Computed values

the gas-phase reaction [Y(NHMe)3]2 → 2 Y(NHMe)3 / PBE0-D3(BJ) (remark: not checked against measurements) / 298 K dissociation enthalpy 245.2 kJ/mol / molar reaction entropy Δ_rS_m at 298 K and 1 bar 182 J/(mol K)
beta-Ga2O3 (space group No. 12), Pd interstitial defect / r²SCAN (remark: the spin is unsure; a lower state may be missing) / no. of unpaired e⁻ (charge +4) 0.0 / no. of unpaired e⁻ (charge +2) 0.0 / no. of unpaired e⁻ (charge +1) 1 / no. of unpaired e⁻ (charge 0) 0.0 / μ_Pd in the PAW sphere at defect charge state q = +1 0.65 μB